crystal & symmetry & system & method & remark & result \\
\hline
amorphous SiO$_2$ surface at a coverage of 4.1 Si-CH$_3$ groups per nm² & - & C atom (in C2H4; bonded to 2 H and C, and to Si of the surface) of reacted C2H4 (turned into C3H7 (with CH3 from the slab, on Si)), coverage 0.69 per nm² & r2SCAN ΔSCF on r2SCAN+rVV10 geometries & not checked against measurements; one small patch, and a learned potential made the glass; other products may be lower & C 1s core-level shift with respect to C bound to 2 H and another C in gaseous C$_2$H$_4$ -1.49 eV; C 1s chemical shift in the initial-state approximation, referenced to carbon bonded to 2 H and one C in the free C$_2$H$_4$ molecule -0.33 eV; final-state contribution to the C 1s core-level shift relative to C bonded to 2 H and C in gas-phase C$_2$H$_4$ -1.16 eV \\
ZnInGaO4 & R3m & Co on Zn's site & HSE06 & this method missed its lab check & minimum stable charge q$_{min}$ 0.00 e \\
monoclinic HfO$_2$(010) slab contacted on both sides by TiN(001) & - & Hf atom (bonded to 6 O at 1.98 to 2.40 Å and 1 N at 2.51 Å; 3.7 Å from the defect's centre; 2.7 Å into the monoclinic HfO2(010) from the electrode's outer plane) at Ti on Hf's site (3.3 Å into the monoclinic HfO2(010) from the electrode's outer plane) in a stack & r2SCAN & one small model of the interface; the stack has a lower, rebuilt form; includes a wider rearrangement of the stack & ground-state QTAIM charge of Hf 2.69 e; occupancy gain of the atom carrying the core hole (states within about ±1 eV of E$_F$) 0.52 \\
clean (0001) surface of ruthenium & - & reaction [CH3S]* + Ru(EtCp)2 → EtCp* + [CH3S]Ru(EtCp) (Ru(EtCp)2 = bis(ethylcyclopentadienyl)ruthenium) at a full inhibitor layer of methanethiol (bound by MeSH → CH3S* + ½ H2; 6.3 per nm²), less one molecule per cell,, 1.57 nm² cell, gas at 10 Pa & transition-state theory on rev-vdW-DF2//r2SCAN+rVV10 & not checked against measurements; no saddle was found; the products lie above the transition state; with estimated vibrations & log10 of the net rate per site in s⁻¹ at 150 °C, ignoring competing reactions -41.1; log10 of the net rate per site in s⁻¹ at 250 °C, ignoring competing reactions -32.7; log10 of the net rate per site in s⁻¹ at 350 °C, ignoring competing reactions -27.0 \\
otherwise H-covered Si(001)-2×1 with rebonded SB steps & - & reaction PH2C(CH3)3(g) → PHC(CH3)3* + H* (dissociative adsorption) at two neighbouring rebonded atoms at a step's foot (bare Si and bare Si), 4.73 nm² cell & r2SCAN+rVV10 & this method missed its lab check on barriers & activation barrier relative to the adsorbed state 0.18 eV; ΔE‡ measured from the infinitely separated reactants -1.44 eV; barrier for the reverse reaction 1.37 eV \\
loss of one Br atom from adsorbed Al(CH$_3$)$_2$Br to the Mo(111) surface, leaving Al(CH$_3$)$_2$* and Br* & - & - & r2SCAN+rVV10//rev-vdW-DF2 & the same calculation in rev-vdW-DF2 missed its lab check & E$_a$ from the adsorbed reactant 0.23 eV; transition-state level on the energy profile, with the gas-phase reactant as zero -3.64 eV \\
a-HfO$_2$ slab with 6.7 surface OH per nm² & - & reaction Hf(NMe2)4 → HfC8H24N4(H)* (in which the surface's O-H bond parts, with what it took from the surface in brackets; Hf(NMe2)4 = tetrakis(dimethylamido)hafnium) at a full inhibitor layer of pyrrole (bound by pyrrole + OH* → C4H4N* + H2O; 3.3 per nm²), 1.19 nm² cell, gas at 10 Pa & transition-state theory on r2SCAN+rVV10 & not checked against measurements; from a constrained structure, not a true saddle; one patch of a glass that a learned potential made; the product can fall back, so it assumes a further step that takes 1 s; the top may be a constrained point on the way into the layer; with estimated vibrations & log10 of the net rate per site in s⁻¹ at 150 °C, ignoring competing reactions -2.2; log10 of the net rate per site in s⁻¹ at 250 °C, ignoring competing reactions -5.4; log10 of the net rate per site in s⁻¹ at 350 °C, ignoring competing reactions -7.9 \\